DFT results

| crystal | theory | remark | Eth (thermochemical, 0 K) [eV] |
|---|---|---|---|
| gas-phase dissociative electron attachment e⁻ + Mg(OiPr)2 → Mg(OiPr) + OiPr⁻ | ωB97M-V//ωB97X-D3(BJ) | not checked against measurements | 2.40 |